DFT results

formula	symmetry	system	theory	remark	formation enthalpy [eV]
Au<sub>14</sub>MgMn	P4/mmm	neutral Mg on the Au site (MgAu) (site 3 of 5), 32-atom cell, from the pure elements	r²SCAN+rVV10	doubtful: it includes the strain energy of another functional's geometry	-1.50
GaMg<sub>2</sub>O<sub>6</sub>Pt	R3	neutral Ga on the Pt site (GaPt), 40-atom cell, from the pure elements	MACE-MPA-0 (machine-learned potential)	-	-1.96
ordered Hf<sub>0.5</sub>Ti<sub>0.5</sub>Br<sub>3</sub>	P-31m	neutral H at an interstitial site (H<sub>i</sub>), 24-atom cell, from the pure elements	rVV10	doubtful	0.51
C<sub>2</sub>CuSbSc<sub>4</sub>	P-6m2	neutral C vacancy (VC), 32-atom cell, from the pure elements	r²SCAN+SOC	-	1.99
ScTaCr4	F-43m	neutral Cr vacancy, 24-atom cell, from the pure elements	TPSS	doubtful: it includes the strain energy of another functional's geometry	3.69
HgSeTe<sub>2</sub>Zn<sub>2</sub>	P3m1	neutral Cu at an interstitial site (Cu<sub>i</sub>), 36-atom cell, from the pure elements	optPBE-vdW	doubtful: it includes the strain energy of another functional's geometry	1.43
ordered Mg<sub>0.25</sub>Cd<sub>0.5</sub>Hg<sub>0.25</sub>Se	Pmm2	neutral Hg vacancy (VHg), 32-atom cell, from the pure elements	DFT-PBEsol	-	2.62
AlN<sub>6</sub>Sc<sub>5</sub>	P-3m1	neutral O at an interstitial site (O<sub>i</sub>), 48-atom cell, from the pure elements	r²SCAN+D3(BJ)-ATM	-	0.67
C<sub>4</sub>MoNb<sub>6</sub>Ta	P3m1	neutral Mo vacancy (VMo), 48-atom cell, from the pure elements	SevenNet-l3i5 (machine-learned potential)	-	3.08
Sc6SnSe5	C2/m	neutral Se vacancy (site 3 of 3), 36-atom cell, from the pure elements	r²SCAN+D3(BJ)	doubtful: it includes the strain energy of another functional's geometry	4.42
TiSiO<sub>4</sub> (titanium orthosilicate)	F-43m	neutral Li at an interstitial site (Li<sub>i</sub>), 24-atom cell, from the pure elements	BEEF-vdW	-	1.05
ordered Mg<sub>0.5</sub>Cd<sub>0.5</sub>Te	C2/m	neutral Cd on the Te site (CdTe) (next to 4 Cd and 2 Mg), 48-atom cell, from the pure elements	DFT-PBEsol	-	0.97
As<sub>5</sub>Ca<sub>8</sub>Se	I-4	neutral C at an interstitial site (C<sub>i</sub>), 28-atom cell, from the pure elements	DFT-PBEsol	-	2.44
In<sub>2</sub>SnTe	I-42d	neutral Sn on the Te site (SnTe), 32-atom cell, from the pure elements	DFT-PBEsol	doubtful	1.02
Ge<sub>4</sub>SeSn<sub>2</sub>Te<sub>5</sub>	Pm	neutral Sn on the Ge site (SnGe) (next to 1 Se and 5 Te), 24-atom cell, from the pure elements	TM	doubtful: it includes the strain energy of another functional's geometry	-0.52
Cu<sub>2</sub>Te (copper(I) telluride)	C2/m	neutral Cu vacancy (VCu) (11-fold site), 24-atom cell, Te-rich	optB88-vdW	doubtful: it includes the strain energy of another functional's geometry	0.33
CsGaP	Immm	neutral Cs vacancy (VCs), 30-atom cell, from the pure elements	SevenNet-l3i5 (machine-learned potential)	-	1.44
TiW	Pmmn	neutral Ti vacancy (VTi) (next to 8 Ti and 6 W), 32-atom cell, Ti-rich	PET-MAD-S 1.6 (machine-learned potential)	-	2.75
Al<sub>3</sub>GaIn<sub>2</sub>P<sub>6</sub>	C2	neutral Al on the In site (AlIn) (site 1 of 2), 36-atom cell, from the pure elements	PET-OMat-S (machine-learned potential)	-	-0.81
S<sub>4</sub>Sn<sub>3</sub>Te<sub>4</sub>Ti	C2/m	neutral interstitial Te (Te<sub>i</sub>), 36-atom cell, from the pure elements	DFT-HSE06	doubtful: it includes the strain energy of another functional's geometry	1.31
AuPt<sub>4</sub>Zn<sub>10</sub>	C2/m	neutral Au on the Pt site (AuPt) (site 1 of 2), 45-atom cell, from the pure elements	PET-OMAD-S (machine-learned potential)	-	0.56
Ag<sub>3</sub>AlCa<sub>2</sub>Sn<sub>4</sub>	P-4m2	neutral Ag vacancy (VAg) (5-fold site), 30-atom cell, from the pure elements	PET-OMat-S (machine-learned potential)	-	0.28
ordered Na<sub>0.5</sub>Li<sub>0.5</sub>BeAs	P-3m1	neutral Na vacancy (VNa), 54-atom cell, from the pure elements	r²SCAN+D3(BJ)	doubtful	2.41
ordered SrS<sub>0.25</sub>Se<sub>0.75</sub>	P2/c	neutral Sr vacancy (VSr) (next to 1 S and 5 Se), 32-atom cell, from the pure elements	BEEF-vdW	doubtful: it includes the strain energy of another functional's geometry	6.73